Computed values

* (111) surface of TiN with a full oxygen overlayer where the next nitrogen layer would lie and hydrogen on every third oxygen atom, surface Ti atom (bonded to 3 O and 3 N; 1.1 Å below the surface's top heavy atom; one of 12 alike): PBEsol ΔSCF on r2SCAN+rVV10 geometries (remark: its lab check passed, but had no case like this; an idealized termination) ΔBE(Ti 2p3/2) vs. the substrate peak 0.27 eV